| formula | symmetry | system | method | remark | ΔE_f [eV/atom] | lab value |
|---|---|---|---|---|---|---|
| titanium disulphide | P42/mnm, #136 | - | RPA@r²SCAN | - | -1.37 | TiS2 (A (low-temperature solid), P-3m1): formation enthalpy -407.1 kJ/mol (298 K) |
| SrFeRhAs2 | F222, #22 | F222 configuration | PBEsol | doubtful: it relaxed to a cell whose proportions differ from the given one's by over 8% | -0.72 | - |
| AuNi4In | P-6m2 | - | PBEsol | - | 0.06 | - |
| Zr3TiSe8 | Cmmm, #65 | - | AM05 | doubtful: it includes the strain energy of another functional's geometry | -1.16 | - |
| strontium titanium trioxide | Amm2, #38 | - | LDA | doubtful | -3.68 | SrTiO3 (Pm-3m): formation enthalpy -1672.4 kJ/mol, or -3.4666 eV/atom (298 K) |
| Sn2SSe | R3m | - | optPBE-vdW | - | -0.47 | - |
| Hg9Li | Pmmm | - | PBEsol | - | -0.10 | - |
| TaNbS | P4mm | - | MACE-MPA-0 (machine-learned potential) | doubtful: it includes the strain energy of another functional's geometry | -0.62 | - |
| In4Sb3Se | Pmm2, #25 | - | AM05 | doubtful: it includes the strain energy of another functional's geometry | -0.08 | - |
| In3AlAs4 | Pm, #6 | ordered, space group P1, 42% unlike pairs | r²SCAN | - | -0.43 | - |
| lithium hydrogen fluoride | R-3m, #166 | - | RPA@r²SCAN | doubtful: it includes the strain energy of another functional's geometry | -2.40 | formation enthalpy -945.3 kJ/mol (298 K) |
| Fe7Mo6 | R-3m, #166 | - | PET-OMat-S (machine-learned potential) | - | -0.01 | - |